DFT results

compound & space group & case & method & total magnetic moment per atom [Bohr magnetons per atom] \\
\hline
TiZrNiCoO6 & R3 & - & DFT-PBEsol & 0.50 \\
NbVSe4 (001) surface & P21/c & 11.5 Å slab & DFT (r2SCAN) & 0.26 \\
CrAs (chromium arsenide) & Pnma & (010) slab, 7.2 Å slab & DFT-PBE & 1.36 \\
MgFe2O3 & I4/mmm & - & DFT-PBE & 1.33 \\